Computed values

Calculations on the 4H-silicon carbide(10-10) surface (space group P6_3mc, No. 186) (slab thickness 10.7 Å, H-passivated) with PBE yield an ionization potential of 4.99 eV.